{"formula": "C15 NbCr2", "sg": "Fd-3m", "case": "(110) surface, ending in NbCr over Cr", "xc": "r2SCAN", "work function Φ [eV]": 4.34}
{"formula": "L21 CeAu2In", "case": "(100) slab, outermost layer 2 Au, subsurface CeIn", "xc": "r2SCAN", "work function Φ [eV]": 4.54}
{"formula": "Ni3Cu", "sg": "P-6m2, No. 187", "case": "(10-11) slab, outermost layer Ni, subsurface Cu", "xc": "r2SCAN", "work function Φ [eV]": 4.72}
{"formula": "Sr2Pt4Al3Sn", "sg": "P-4m2, No. 115", "case": "(100) slab, outermost layer SrPt2AlSn, subsurface SrPt2Al2", "xc": "r2SCAN", "work function Φ [eV]": 3.85}